DFT results

hybrid DFT (HSE06) run on o-HfO2 in Pca2_1, vacancy–nitrogen defect pair (V_{O}–N_{O}), in its lowest form at each charge (remark: not checked against measurements) finished: lowest diagonal component of the elastic dipole tensor in its principal axes, for charge state -1 and a Fermi level at the valence band edge (positive if it swells the crystal) = -1.2 eV, second-largest principal value of the elastic dipole tensor P_ij at q = -1 with the Fermi level at the valence band edge (positive sign for expansion) = -0.3 eV, largest elastic dipole eigenvalue at charge -1, Fermi energy at the valence-band maximum (positive if the lattice expands) = 4.1 eV
DFT (r2SCAN) run on 4H-SiC in P63mc, O on C's site next to O on C's site, in its lowest form at each charge (remark: not checked against measurements) finished: lowest principal value of the force dipole tensor at defect charge q = 0 (positive when it dilates the crystal) = -6.7 eV, middle principal value of the elastic dipole tensor P_ij at q = 0 (positive = expands the crystal) = 4.9 eV, largest eigenvalue of the defect force-dipole tensor at charge 0 (positive when the defect expands the lattice) = 16.0 eV